Calculated properties

Task: estimate the ωB97X-D3(BJ) result for gaseous Al(OEt)2 (name: diethoxoaluminium).
Answer: Hirshfeld charge of the aluminum atom 0.47 e, Hirshfeld charge on each ethoxo ligand -0.24 e, spin population (Hirshfeld) of the aluminum atom 0.85, lowest Hirshfeld spin population on one ethoxo ligand 0.06 and highest Hirshfeld spin population on one ethoxo ligand 0.09

Task: estimate the ωB97X-D3(BJ) result for gaseous AlMe(NCO) (name: (isocyanato)(methyl)aluminium).
Answer: Hirshfeld charge of the aluminum atom 0.47 e, sum of Hirshfeld atomic charges over the CH3 ligand -0.15 e, Hirshfeld charge on the isocyanato ligand -0.32 e, spin population (Hirshfeld) of the aluminum atom 0.78, spin population on the CH₃ ligand from Hirshfeld analysis 0.15 and Hirshfeld spin population on the isocyanato ligand 0.08

Q: What does ωB97X-D3(BJ) give for gaseous Al(nPr)Cl⁻ (singlet, anion of: chloro(propyl)aluminium)?
A: The Hirshfeld charge of the aluminum atom is -0.16 e, the Hirshfeld charge on the propyl ligand is -0.43 e and the Hirshfeld charge of the chlorine atom is -0.41 e.

Task: estimate the ωB97X-D3(BJ) result for gaseous AlF3(py)⁻ (doublet, anion of: trifluoro(pyridine)aluminium).
Answer: Hirshfeld charge of the aluminum atom 0.56 e, Hirshfeld atomic charge of each F -0.36 e, Hirshfeld charge on the pyridine ligand -0.47 e, spin population (Hirshfeld) of the aluminum atom 0.02, Hirshfeld spin population on each F atom 0.00 and Hirshfeld spin population on the pyridine ligand 0.97

Task: estimate the ωB97X-D3(BJ) result for gaseous AlEt⁺ (doublet, cation of: ethylaluminium).
Answer: Hirshfeld charge of the aluminum atom 0.81 e, Hirshfeld charge on the ethyl group 0.19 e, spin population (Hirshfeld) of the aluminum atom 0.57 and Hirshfeld spin population of the C2H5 ligand 0.43

Q: What does ωB97X-D3(BJ) give for gaseous AlCl3(NCMe) (name: (acetonitrile)trichloroaluminium)?
A: The Hirshfeld charge of the aluminum atom is 0.41 e, the Hirshfeld atomic charge of each Cl is -0.25 e and the Hirshfeld charge on the acetonitrile ligand is 0.33 e.

Q: What does ωB97X-D3(BJ) give for gaseous AlMe(OAc)⁻ (singlet, anion of: (acetato)(methyl)aluminium)?
A: The Hirshfeld charge of the aluminum atom is -0.16 e, the sum of Hirshfeld atomic charges over the CH3 ligand is -0.39 e and the Hirshfeld charge on the acetato ligand is -0.45 e.

Task: estimate the ωB97X-D3(BJ) result for gaseous AlF2I⁻ (doublet, anion of: difluoroiodoaluminium).
Answer: Hirshfeld charge of the aluminum atom 0.15 e, Hirshfeld atomic charge of each F -0.38 e, Hirshfeld charge of the iodine atom -0.40 e, spin population (Hirshfeld) of the aluminum atom 0.78, Hirshfeld spin population on each F atom 0.05 and spin population (Hirshfeld) of the iodine atom 0.13

Task: estimate the ωB97X-D3(BJ) result for gaseous AlHEt2⁻ (doublet, anion of: diethylhydridoaluminium) (remark: the ion is at best metastable).
Answer: Hirshfeld charge of the aluminum atom 0.01 e, Hirshfeld charge on the terminal H atom bonded to the central Al -0.24 e, Hirshfeld group charge per CH2CH3 unit -0.39 e, spin population (Hirshfeld) of the aluminum atom 0.76, Hirshfeld spin population of the monatomic H ligand on the central Al 0.04 and Hirshfeld spin population on each ethyl ligand 0.1

Task: estimate the ωB97X-D3(BJ) result for gaseous AlMe2(nPr)⁻ (doublet, anion of: dimethyl(propyl)aluminium) (remark: the ion is at best metastable).
Answer: Hirshfeld charge of the aluminum atom 0.08 e, sum of Hirshfeld atomic charges within each CH3 ligand -0.35 e, Hirshfeld charge on the propyl ligand -0.38 e, spin population (Hirshfeld) of the aluminum atom 0.74, Hirshfeld spin on each CH₃ ligand 0.08 and Hirshfeld spin population on the propyl ligand 0.10

Task: estimate the ωB97X-D3(BJ) result for gaseous Al(OEt)3 (name: triethoxoaluminium).
Answer: Hirshfeld charge of the aluminum atom 0.68 e and Hirshfeld charge on each ethoxo ligand -0.23 e

Task: estimate the ωB97X-D3(BJ) result for gaseous AlMe2(iPr)⁻ (doublet, anion of: isopropyldimethylaluminium) (remark: the ion is at best metastable).
Answer: Hirshfeld charge of the aluminum atom 0.10 e, sum of Hirshfeld atomic charges within each CH3 ligand -0.35 e, Hirshfeld charge on the isopropyl group -0.41 e, spin population (Hirshfeld) of the aluminum atom 0.72, Hirshfeld spin on each CH₃ ligand 0.08 and Hirshfeld spin population on the isopropyl ligand 0.12

Task: estimate the ωB97X-D3(BJ) result for gaseous AlFI⁺ (singlet, cation of: fluoroiodoaluminium).
Answer: Hirshfeld charge of the aluminum atom 0.98 e, Hirshfeld charge of the fluorine atom -0.21 e and Hirshfeld charge of the iodine atom 0.23 e

Q: What does ωB97X-D3(BJ) give for gaseous AlH2(NCO) (name: dihydrido(isocyanato)aluminium)?
A: The Hirshfeld charge of the aluminum atom is 0.61 e, the Hirshfeld atomic charge of each H is -0.15 e and the Hirshfeld charge on the isocyanato ligand is -0.31 e.

Q: What does ωB97X-D3(BJ) give for gaseous AlCl(NMe2)2⁺ (doublet, cation of: chlorobis(dimethylamido)aluminium)?
A: The Hirshfeld charge of the aluminum atom is 0.65 e, the Hirshfeld charge of the chlorine atom is -0.13 e, the lowest Hirshfeld charge on a single dimethylamido ligand is -0.02 e, the highest Hirshfeld charge on an NMe2 ligand is 0.50 e, the spin population (Hirshfeld) of the aluminum atom is 0.03 and the spin population (Hirshfeld) of the chlorine atom is 0.01.

Task: estimate the ωB97X-D3(BJ) result for gaseous AlCl2(NH2) (name: amidodichloroaluminium).
Answer: Hirshfeld charge of the aluminum atom 0.56 e, Hirshfeld atomic charge of each Cl -0.20 e and Hirshfeld charge of the amido ligand -0.16 e